First-principles data

ωB97M-V//ωB97X-D3(BJ) gives gaseous ZnCl(NiPr2) (name: chloro(diisopropylamido)zinc) an energy of the relaxed cation relative to the cation at the neutral geometry of -0.23 eV.

r²SCAN+rVV10//rev-vdW-DF2 predicts that the decomposition of chemisorbed or physisorbed NHCHCHN to surface-bound NCHCHN and H on Al/Ni-terminated NiAl(110) (remark: not checked against measurements) has a ΔE of reaction with adsorbates at infinite separation of -0.20 eV.

PBEsol ΔSCF on r²SCAN+rVV10 geometries gives a C atom (bonded to H and 2 N) of intact adsorbed imidazole on Mo(110), with half a layer of O in threefold hollows (2×1) (coverage 0.89 per nm²) (remark: its lab check passed, but had no case like this; at best metastable, as a reacted form is lower) a C 1s binding energy (referenced to the Fermi level, calibrated to one measured line) of 286.25 eV.

PBE0-D3(BJ)//ωB97X-D3(BJ) gives H⁺ fragment ion production via e⁻ + CHF<sub>2</sub>Br → CF<sub>2</sub>Br + H⁺ + 2e⁻ in the gas phase a thermodynamic threshold (T = 0 K) of 17.72 eV.

r²SCAN + Boltzmann transport with a constant mean free path gives orthorhombic LuPd<sub>2</sub>Si in #62 (structure relaxed with r2SCAN, axes chosen so that a > b > c) (remark: not checked against measurements) a three-axis average of the transverse orbital MR at a field-mean free path product of 100 T nm of 2.6 %, a three-axis average of the transverse orbital MR at a field-mean free path product of 1000 T nm of 63 %, a longitudinal orbital magnetoresistance Δρ/ρ at Bℓ = 100 T nm, averaged over three axes of 1.3 % and a longitudinal orbital magnetoresistance Δρ/ρ at Bℓ = 1000 T nm, averaged over three axes of 23 %.

ωB97X-D3(BJ) gives gaseous BaO⁺ (doublet, cation of: barium monoxide) a Hirshfeld atomic charge of Ba of 1.38 e, a Hirshfeld atomic charge of O of -0.38 e, a Hirshfeld spin on Ba of 0.14 and a Hirshfeld spin on O of 0.86.

r²SCAN predicts that V<sub>Al</sub> in cubic Zr<sub>3</sub>Al in #221 has a defect relaxation volume (108-site supercell) of -2.2 Å³.

RPBE//r²SCAN+rVV10 predicts that the reaction Al(OCH3)* + F* + CH3OH(g) → Al(OCH3)2* + HF(g) at a top Al atom (originally bonded to 3 O and 3 F) on fluorinated α-Al<sub>2</sub>O<sub>3</sub>(0001) with 15.3 F/nm² (1.37 nm² surface cell) (remark: not checked against measurements; a state may be metastable) has a reaction energy of the ligand's uptake of 0.72 eV.

r²SCAN+rVV10//rev-vdW-DF2 predicts that the (11-21) surface of NbSi2 in P6422 (outer planes as cut: NbSi2/Si/NbSi/Si at depths of 0.0/0.3/0.4/1.8 Å) (remark: not checked against measurements) has an E<sub>surf</sub> of 2.85 J m-2.

PBE0-D3(BJ)/SMD//B3LYP-D4 predicts that the oxidation of the Ge–Te bond in the GeTe cluster model GeH<sub>2</sub>(OH)-TeGeH<sub>3</sub> by H<sub>2</sub>O<sub>2</sub> in aqueous solution (stepwise oxidative pathway, 1 M etchant, 3 added explicit waters) (remark: this method missed its lab check) has a Gibbs energy change ΔG for forming the prereaction complex from the separated reactants at 25 °C of 14.7 kJ/mol, a Gibbs energy of the first transition state relative to the separated reactants (Te-O forms, O-O breaks and H transfer, 25 °C) of 92.8 kJ/mol, a Gibbs energy of the first intermediate relative to the separated reactants (with the bond whole after the oxidant has split, 25 °C) of -115.6 kJ/mol, a Gibbs energy of the second intermediate relative to the separated reactants (with the bond whole after the oxidant has split, 25 °C) of -147.4 kJ/mol, a Gibbs free energy at 25 °C of the 3rd activated complex (Te-O bond making plus 2 hydrogen transfers) minus that of the isolated reactants of -124.5 kJ/mol and a Gibbs energy of the third intermediate relative to the separated reactants (with the bond whole after the oxidant has split, 25 °C) of -135.7 kJ/mol.

r²SCAN predicts that Cl on O's site next to F on O's site in monoclinic ZrO2 in P21/c (in its lowest form at each charge) (remark: not checked against measurements) has a relaxation volume ΔV<sub>rel</sub> of the 0 charge state of 5.7 Å³, a rate of change of formation energy with (001) in-plane biaxial tensile strain at charge 0 of -231 meV/% and a ∂E<sub>form</sub>/∂ε for [100] uniaxial loading with free lateral relaxation, tensile strain positive, charge 0 of -22 meV/%.

rev-vdW-DF2//r²SCAN+rVV10 predicts that the etch step (*Ge)(*Si)Si(OH)2 + H2O(g) → (*Ge)Si(OH)3 + *SiH (H2O breaking the Si-Si back bond; once the site has reacted with 1 H2O) on Si<sub>0.5</sub>Ge<sub>0.5</sub>(100)-2×1 with one H saturating the dangling bond of each dimer atom (at the Si that starts bonded to O at 1.64, O at 1.65, Si at 2.36 and Ge at 2.41 Å, whose 2.36 Å bond breaks, 1.22 nm² cell) (remark: r2SCAN+rVV10 missed its lab check on barriers; one random arrangement of the alloy) has a ΔE‡ relative to the adsorbed reactants of 1.28 eV, a saddle-point energy relative to the separated-reactant asymptote of 0.81 eV and a reverse barrier of 1.62 eV.